First-principles data

r2SCAN with semicore states predicts that an O atom (bonded to 1 Ga and 2 Zn at 1.81 to 1.93 Å) in amorphous InGaZnO4 (melt-quench model no. 1, without defects) (remark: such values missed their lab check; a learned potential made the glass; the sign means little, as η is near 1) has an electric quadrupole coupling constant C_Q of the O-17 nucleus of 3.89 MHz.